Calculated properties

* monoclinic AgMg$_{3}$PdVO$_{12}$P$_{2}$ (space group C2/c): r2SCAN+rVV10 energy of formation -2.40 eV per atom
* triclinic TcW$_{7}$Lu$_{15}$PbO$_{48}$ (space group P1): r2SCANh energy of formation -3.12 eV per atom
* rhombohedral lead nickel oxide (PbNiO$_{3}$) (space group R$\bar{3}$): HSE06 energy of formation -1.01 eV per atom
* Li7TlAg32F40 (space group P4): r2SCAN energy of formation -1.51 eV per atom
* orthorhombic strontium protactinium oxide (SrPa$_{2}$O$_{6}$) (space group Immm): r2SCAN energy of formation -3.83 eV per atom
* hexagonal titanium zinc antimonide (Ti$_{5}$ZnSb$_{3}$) (space group P6$_{3}$/mcm): PBEsol energy of formation -0.59 eV per atom
* orthorhombic Ta-Pt-Al compound TaPtAl (space group Imma): r2SCAN energy of formation -0.74 eV per atom
* rhombohedral HfVP$_{3}$O$_{12}$ (space group R$\bar{3}$): r2SCAN energy of formation -2.67 eV per atom
* γ-Ge3N4 (space group Fd-3m): r2SCANh energy of formation -0.06 eV per atom [measured: Ge3N4 (phase not stated): formation enthalpy -0.0917 eV/atom (298 K)]
* trigonal CdBiSbO$_{6}$ (space group P312): r2SCAN+rVV10 energy of formation -1.30 eV per atom
* Ca2Sb2O7 (space group Fd-3m): r2SCAN energy of formation -2.33 eV per atom
* orthorhombic potassium thallium mercury sulfide (KTlHg$_{2}$S$_{4}$) (space group I222): r2SCAN+rVV10 energy of formation -0.51 eV per atom